Computed values

AM05 run on indium orthotantalate (InTaO4) (space group Cmmm, orthorhombic), biaxially strained by +4.5% in the (001) plane finished: E_strained − E_unstrained = 44.17 meV/atom, mean biaxial stress (tension positive) = 12.05 GPa
DFT (LDA) run on Au3RbSi (space group R3m, rhombohedral), biaxially strained by +1.5% in the (11-20) plane finished: E_strained − E_unstrained = 2.084 meV/atom, mean biaxial stress (tension positive) = 1.104 GPa
Stillinger-Weber (force field) run on ZnHgSTe (space group I212121, orthorhombic), +1.5% axial strain in the [001] direction finished: E_strained − E_unstrained = 0.907 meV/atom, uniaxial stress (+ tensile, − compressive) = 0.730 GPa
DFT-PBEsol run on B2 iron monosilicide, +3% (001) biaxial strain, out-of-plane dimension fixed finished: E_strained − E_unstrained = 33.34 meV/atom, mean biaxial stress (tension positive) = 16.07 GPa
BEEF-vdW run on ordered Ga0.25Al0.75N (space group R3m, rhombohedral), biaxially strained by +1% in the (0001) plane finished: E_strained − E_unstrained = 3.016 meV/atom, mean biaxial stress (tension positive) = 4.451 GPa
MEAM (force field) run on rock salt niobium(IV) carbide, +0.75% axial strain in the [111] direction finished: E_strained − E_unstrained = 0.923 meV/atom, uniaxial stress (+ tensile, − compressive) = 3.337 GPa
hybrid DFT (HSE06) run on Al6Cu2RhPt3 (space group I4mm, tetragonal), biaxially strained by +2% in the (001) plane (remark: doubtful) finished: E_strained − E_unstrained = 7.148 meV/atom
DFT-PBEsol run on Li3FrS2 (space group P-3m1, trigonal), biaxially strained by -1% in the (10-10) plane finished: E_strained − E_unstrained = 0.252 meV/atom, mean biaxial stress (tension positive) = -0.121 GPa
r2SCAN+SOC run on Al3GaAsSb3 (space group P3m1, trigonal), ε = +2.4% along [0001], all other strain components zero finished: E_strained − E_unstrained = 6.117 meV/atom, uniaxial stress (+ tensile, − compressive) = 2.877 GPa
DFT-PBEsol run on rutile tin(IV) oxide (space group P42/mnm, tetragonal), +1.2% axial strain in the [001] direction finished: E_strained − E_unstrained = 1.565 meV/atom, uniaxial stress (+ tensile, − compressive) = 3.442 GPa
DFT (r2SCAN) run on KNbO3 (space group Amm2), -2.4% biaxial strain in the (001) plane finished: E_strained − E_unstrained = 16.76 meV/atom, mean biaxial stress (tension positive) = -8.790 GPa
DFT-PBEsol run on Sn3Pb3S4Se2 (space group P3m1, trigonal), +2% axial strain in the [0001] direction finished: E_strained − E_unstrained = 1.622 meV/atom, uniaxial stress (+ tensile, − compressive) = 1.031 GPa
rVV10 run on Au2MgF8 (space group C2/m, monoclinic), biaxially strained by -3% in the (001) plane finished: E_strained − E_unstrained = 11.67 meV/atom, mean biaxial stress (tension positive) = -4.762 GPa
PET-MAD-S 1.6 (machine-learned potential) run on PtAg2F6 (space group R-3, rhombohedral), +2.25% shear, axes [1-100] and [0001] finished: E_strained − E_unstrained = 0.224 meV/atom, tangential stress = 0.236 GPa
PET-OMat-S (machine-learned potential) run on cotunnite HfO2 (space group Pnma), -1% uniaxial strain along [010] finished: E_strained − E_unstrained = 0.768 meV/atom, uniaxial stress (+ tensile, − compressive) = -2.576 GPa
MACE-MPA-0 (machine-learned potential) run on Ir4P4Te3S (space group R3), +3% biaxial strain in the (0001) plane, other dimensions held finished: E_strained − E_unstrained = 34.54 meV/atom, mean biaxial stress (tension positive) = 9.217 GPa
DFT-PBEsol run on Ga2GeTe (space group I-42d, tetragonal), biaxially strained by +3% in the (001) plane finished: E_strained − E_unstrained = 11.37 meV/atom, mean biaxial stress (tension positive) = 2.189 GPa
r2SCAN+SOC run on GaIn3P3Sb (space group R3m, rhombohedral), -1.5% axial strain in the [1-100] direction finished: E_strained − E_unstrained = 1.745 meV/atom, uniaxial stress (+ tensile, − compressive) = -1.398 GPa
PET-MAD-S 1.6 (machine-learned potential) run on chalcopyrite zinc tin nitride, biaxially strained by -1% in the (001) plane finished: E_strained − E_unstrained = 1.400 meV/atom, mean biaxial stress (tension positive) = -1.686 GPa
SCAN+rVV10 run on GeSi2 (space group P-3m1, trigonal), biaxially strained by -1.5% in the (0001) plane finished: E_strained − E_unstrained = 7.074 meV/atom, mean biaxial stress (tension positive) = -3.638 GPa
PET-OMat-S (machine-learned potential) run on Ba3P2O2Se6 (space group P-3m1, trigonal), +1.5% (0001) biaxial strain, out-of-plane dimension fixed finished: E_strained − E_unstrained = 1.967 meV/atom, mean biaxial stress (tension positive) = 0.696 GPa
DFT (LDA) run on Pb2PtCaO6 (space group Cmmm, orthorhombic), +4.5% axial strain in the [100] direction finished: E_strained − E_unstrained = 13.80 meV/atom, uniaxial stress (+ tensile, − compressive) = 7.075 GPa
rigid-ion Morse (force field) run on barium zirconium oxide (BaZrO3) (space group I4/mcm, tetragonal), biaxially strained by +1.5% in the (001) plane (remark: doubtful) finished: E_strained − E_unstrained = 8.224 meV/atom, mean biaxial stress (tension positive) = 5.715 GPa
DFT (LDA) run on ordered Mg0.5Cd0.5S (space group R3m, rhombohedral), biaxially strained by -1.5% in the (0001) plane finished: E_strained − E_unstrained = 3.651 meV/atom, mean biaxial stress (tension positive) = -1.618 GPa
DFT (r2SCAN) run on Ga3B4P7 (space group I-4m2, tetragonal), biaxially strained by -3% in the (100) plane finished: E_strained − E_unstrained = 27.13 meV/atom, mean biaxial stress (tension positive) = -9.924 GPa
DFT-PBEsol run on GaAl3P2Bi2 (space group R3m, rhombohedral), biaxially strained by +1.5% in the (0001) plane finished: E_strained − E_unstrained = 4.228 meV/atom, mean biaxial stress (tension positive) = 1.717 GPa
SevenNet-l3i5 (machine-learned potential) run on ZnCuTiMg (space group F-43m, cubic), +3% (110) biaxial strain, out-of-plane dimension fixed finished: E_strained − E_unstrained = 16.24 meV/atom, mean biaxial stress (tension positive) = 5.138 GPa
PET-OMAD-S (machine-learned potential) run on Al2Cu2SeS3 (space group C2, monoclinic), -1% axial strain in the [010] direction finished: E_strained − E_unstrained = 0.316 meV/atom, uniaxial stress (+ tensile, − compressive) = -0.527 GPa
DFT (r2SCAN) run on ordered Sr0.2Ca0.8O (space group C2/m, monoclinic), biaxially strained by -1.6% in the (001) plane finished: E_strained − E_unstrained = 5.679 meV/atom, mean biaxial stress (tension positive) = -4.043 GPa
DFT-PBEsol run on rhombohedral barium titanium oxide, +0.75% axial strain in the [11-20] direction finished: E_strained − E_unstrained = 0.354 meV/atom, uniaxial stress (+ tensile, − compressive) = 1.115 GPa
DFT (LDA) run on Tl3In2Cl2Br3 (space group Cm), -1.2% biaxial strain in the (001) plane finished: E_strained − E_unstrained = 0.647 meV/atom, mean biaxial stress (tension positive) = -0.270 GPa
DFT-PBEsol run on ordered Sc0.5Al0.5N (space group R3m, rhombohedral), +3% (0001) biaxial strain, out-of-plane dimension fixed finished: E_strained − E_unstrained = 24.76 meV/atom, mean biaxial stress (tension positive) = 10.24 GPa